Simulation summary

* Si4O5N2 on Si(001), N atom (bonded to 3 Si at 1.74 to 1.82 Å; 3.5 Å from the defect's centre; 1.9 Å into the amorphous Si4O5N2 from the interface) at a Si dangling bond (backed by three Si, a centre of the Pb family) with P in place of the Si (charge 0; 0.9 Å into the Si from the interface) in a stack: HSE06 ΔSCF (remark: atoms' shifts narrowly missed their lab check; one small model of the interface) E_B(N 1s, with defect) − E_B(N 1s, same atom without defect) 0.10 eV
* outward migration of atomic sulfur at the scandium-terminated (010) surface of ScSi, c shortest, b longest, 1.7 S atoms per nm², from the ground-state site at most 2.15 Å deep up to the ground-state surface site: BEEF-vdW on rescaled rev-vdW-DF2 geometries (remark: not checked against measurements; run without spin, though it may be magnetic; metastable, as a structure with a displaced host atom lies over 1 eV lower; a whole plane shifted sideways, so it may depend on the slab's size; a lower route may have been missed; the saddle leads to a state with a displaced host atom; not the effective barrier, as the route passes a lower minimum that would trap the atom) transition-state energy relative to the initial state, excluding zero-point energy 0.02 eV
* substitutional Pd at the Ni site 5.0 Å below the Ni/Si-terminated NiSi(010) surface, b < a < c setting: r2SCAN+rVV10 on rescaled rev-vdW-DF2 geometries (remark: the same calculation in rev-vdW-DF2 missed its lab check on pure metals) reaction energy for substituting Pd for Ni, consuming solid Pd and forming ferromagnetic solid Ni 0.25 eV
* zinc blende InP, cadmium–phosphorus defect pair (Cd_In–P_In), minimum-energy configuration at every charge state: DD-r2SCAN transition level ε(0/-1) measured from the VBM 1.32 eV, pressure dependence of the (0/-1) level above E_V, d(E_T − E_V)/dP -5 meV/GPa, pressure coefficient of E_C − ε(0/-1) 92 meV/GPa